Simulation summary

Task: estimate the DFT-HSE06 result for Cs2BaSrBr6 (space group P2_1/c).
Answer: theoretical lowest direct bandgap 5.87 eV, theoretical band gap with SOC 5.70 eV and theoretical smallest same-k valence-to-conduction gap with SOC 5.70 eV

Q: What does DFT-HSE06 give for Li2PaNpO6 (space group R-3)?
A: The theoretical lowest direct bandgap is 2.98 eV.

Task: estimate the r²SCAN+rVV10 result for OsHCl6 (space group P-1).
Answer: theoretical lowest direct bandgap 0.86 eV and theoretical band gap with SOC 0.72 eV

Q: What does DFT-HSE06 give for AuSnSbTe3 (space group P21/m)?
A: The theoretical lowest direct bandgap is 0.87 eV, the theoretical band gap with SOC is 0.55 eV and the theoretical smallest same-k valence-to-conduction gap with SOC is 0.78 eV.

Q: What does DFT-HSE06 give for BaZnAm2O5 (space group I4/mcm)?
A: The theoretical lowest direct bandgap is 2.60 eV.

Task: estimate the DFT-HSE06 result for VO(PO4) (space group P21/c).
Answer: theoretical lowest direct bandgap 3.32 eV and theoretical band gap with SOC 3.27 eV

Q: What does DFT-HSE06 give for KTaTeO6 (space group P-31c)?
A: The theoretical lowest direct bandgap is 4.23 eV, the theoretical band gap with SOC is 4.13 eV and the theoretical smallest same-k valence-to-conduction gap with SOC is 4.22 eV.

Task: estimate the r²SCAN+U result for KSrUBr6 (space group P-31c).
Answer: theoretical lowest direct bandgap 2.58 eV and theoretical band gap with SOC 2.34 eV